1. CoZr2Si2 [C2/m], +0.8% [010] uniaxial strain: PET-MAD-S 1.6 (machine-learned potential) lowest Γ-point phonon frequency excluding acoustic modes (imaginary reported as negative) 119.3 cm^-1
2. ZnMgGeS4 [I-4]: PET-OMat-S+D3(BJ) (machine-learned potential) arithmetic mean of the Voigt and Reuss shear moduli 24.18 GPa, aggregate Young's modulus Y (VRH) 61.27 GPa, elastic stiffness coefficient c11 64.96 GPa, elastic stiffness coefficient c12 35.84 GPa, elastic stiffness coefficient c13 34.14 GPa, elastic stiffness coefficient c33 57.45 GPa
3. Al2NiRuTi2 [P-6m2]: DFT (PBEsol) compression modulus 162 GPa
4. Hf3Zn2In [P4/mmm]: hybrid DFT (HSE06) density of electronic states g(E) within roughly 0.2 eV on either side of the Fermi level 0.582 states/eV per atom
5. Al2RuHf [F-43m]: MGGAC direction-averaged hole mass mh (harmonic mean) 0.483 m_0
6. PtLaSi3 [I4mm]: hybrid DFT (HSE06) computed E_gap 0.0 eV
7. NaLiO [P4/nmm]: DFT (LDA) E_form -1.5 eV/atom
8. Zr5C [R-3m]: DFT (PBEsol) density of electronic states g(E) within roughly 0.2 eV on either side of the Fermi level 1.028 states/eV per atom, arithmetic mean of the Voigt and Reuss shear moduli 44.08 GPa, aggregate Young's modulus Y (VRH) 116.4 GPa, elastic stiffness coefficient c11 211.1 GPa, elastic stiffness coefficient c12 73.70 GPa, elastic stiffness coefficient c13 56.28 GPa